- cadmium mercury telluride CdHgTe2 [Pm, monoclinic], neutral cadmium vacancy defect (site 1 of 3), 24-atom cell, chemical potentials of the pure elements: DFT (r2SCAN) energy of formation 2.59 eV
- calcium titanium oxide CaTi4O8 [R-3m, rhombohedral], neutral titanium vacancy defect (site 1 of 2), 26-atom cell, chemical potentials of the pure elements: DFT (LDA) (remark: doubtful: it includes the strain energy of another functional's geometry) energy of formation 7.80 eV
- copper manganese germanide CuMn2Ge2 [Pmma, orthorhombic], neutral copper self-interstitial, 30-atom cell, chemical potentials of the pure elements: BEEF-vdW (remark: doubtful: it includes the strain energy of another functional's geometry) energy of formation 0.43 eV
- cadmium mercury selenide CdHgSe2 [I-42d, tetragonal], neutral cadmium vacancy defect, 32-atom cell, chemical potentials of the pure elements: vdW-DF (remark: doubtful: it includes the strain energy of another functional's geometry) energy of formation 2.12 eV